Calculated properties

Compound & Method & Remark & Result \\
\hline
I41md NbAs(001) on Fm-3m CaO(100) & r²SCAN+rVV10 & this method failed a lab check: work of separation & work of separation 0.60 J/m² \\
Pbcn Mo2C(010) on Pbam Bi2Al4O9(001) & r²SCAN+rVV10 & this method failed a lab check: work of separation & work of separation 1.38 J/m² \\
monoclinic Ga$_2$O$_3$(100)/orthorhombic Zn$_2$SnO$_4$(001) [spinel (100)] junction & r²SCAN+rVV10 & - & work of separation 2.06 J/m²; interface dipole 0.46 eV \\
hexagonal AuSn(10$\bar{1}$1)/SiO$_2$(001) (P4$_1$2$_1$2) junction & r²SCAN+rVV10 & this method failed a lab check: work of separation & work of separation 0.18 J/m² \\
cubic PaN(100)/cubic MgAl$_2$O$_4$(100) junction & r²SCAN+rVV10 & this method failed a lab check: work of separation & work of separation 1.62 J/m² \\
tetragonal BiOCl(001)/cubic MgRh$_2$O$_4$(100) junction & r²SCAN+rVV10 & - & work of separation 0.40 J/m²; interface dipole 0.13 eV \\
Pd(001) on top of rutile-type TiO$_2$(110) & r²SCAN+rVV10 & this method failed a lab check: a work of adhesion's change between two substrates & work of separation 0.95 J/m²; work of adhesion (at most twice the metal's surface energy) 0.95 J/m²; contact angle 122 degrees \\
Al(111) on top of HfC(110) & r²SCAN+rVV10 & - & work of separation 3.80 J/m²; work of adhesion (at most twice the metal's surface energy) 2.03 J/m²; contact angle 0 degrees \\
orthorhombic Pd$_3$S(001)/monoclinic La$_2$SiO$_5$(010) junction & r²SCAN+rVV10 & this method failed a lab check: work of separation & work of separation 0.83 J/m² \\
cubic Si(111)/orthorhombic OsSb$_2$(010) junction & r²SCAN+rVV10 & - & work of separation 1.90 J/m²; interface dipole -0.18 eV \\
I41md NbP(001) on P2/c MgWO4(010) & r²SCAN+rVV10 & this method failed a lab check: work of separation & work of separation 0.66 J/m² \\
4H SiC(0001)A/orthorhombic CaH$_2$(001) junction & r²SCAN+rVV10 & - & work of separation 1.88 J/m²; shortest distance across 1.11 Å \\
orthorhombic Ag$_3$Sn(100)/hexagonal SrTa$_4$O$_{11}$(11$\bar{2}$0) junction & r²SCAN+rVV10 & this method failed a lab check: work of separation & work of separation 0.52 J/m² \\
trigonal Sb$_2$Te(0001)/orthorhombic BaCu$_2$Se$_2$(101) junction & r²SCAN+rVV10 & this method failed a lab check: work of separation & work of separation 0.46 J/m² \\
cubic HoAs(100)/monoclinic B$_4$C(010) junction & r²SCAN+rVV10 & this method failed a lab check: work of separation & work of separation 1.76 J/m² \\
cubic Si(111)/cubic Ge(111) junction & r²SCAN+rVV10 & - & work of separation 2.92 J/m²; interface dipole -0.18 eV \\